[DFT-PBEsol] oxygen diffusion along the (20-21)[1-210] symmetric tilt grain boundary in hexagonal close-packed ruthenium (remark: the same calculation in r2SCAN missed its lab check): activation enthalpy of diffusion in the [1-210] direction, including any defect formation enthalpy = 1.00 eV, activation enthalpy of diffusion in the [10-1-4] direction, including any defect formation enthalpy = 2.27 eV, minimum activation energy over directions, referenced to bulk diffusion = -0.04 eV, activation energy in the easiest direction minus the bulk value, plus the segregation energy = -1.34 eV
[DFT-r2SCAN] germanium diffusing through bulk copper (remark: this method missed its lab check): Ea (diffusion, incl. any defect formation) = 1.75 eV
[DFT-r2SCAN] Cl diffusion along the Σ5(210)[001] STGB in fcc Ir (remark: this method missed its lab check): activation enthalpy of diffusion in the [001] direction, including any defect formation enthalpy = 2.11 eV, activation enthalpy of diffusion in the [1-20] direction, including any defect formation enthalpy = 2.63 eV, minimum activation energy over directions, referenced to bulk diffusion = -1.08 eV, activation energy in the easiest direction minus the bulk value, plus the segregation energy = -3.13 eV